Crystal  Symmetry  Case  Theory  Remark  Calculated smallest direct gap [eV]  lab value
Pb3S2Se  C2/m  (100)-oriented surface, 6.4 Å thick layer  PBE  doubtful: the gap is so narrow that the bands may be crossed or inverted  0.461  -
WMoO6  Pm  freestanding sheet, thickness of 2 layers  HSE06@PBE  -  3.319  -
Cd2SSe  R3m  (11-20)-oriented surface, 8.6 Å thick layer  HSE06  -  2.421  -
cesium hexaiodostannate  Fm-3m  (111)-oriented surface, 13.3 Å thick layer  HSE03  -  0.893  -
Janus SnSSe  P3m1  sheet, 4 layers  PBE+D3(BJ)  -  0.848  -
SnSiO4  Cmmm  (010)-oriented surface, 9.8 Å thick layer  HSE06@PBE  -  2.971  -
MgZn2Te3  P3m1  -  HSE06@PBE  -  2.163  -
B2AsSb  R3m  (11-20)-oriented surface, 7.2 Å thick layer  PBE  -  0.806  -
FeSi-type OsSi  P213  -  vdW-DF2  -  0.546  band gap 0.34 eV (direct)
SrZnNF  P4/nmm  (100) surface, 7.3 Å film  HSE06@PBE  -  2.103  -
rubidium sulphide  -  (111)-oriented slab, ≈9 Å thick, Rb → Cs substitution at the outermost Rb sites  HSE06@PBE  -  2.625  -
magnesia  -  -  revTPSS  -  4.678  band gap 7.7 eV (approximate)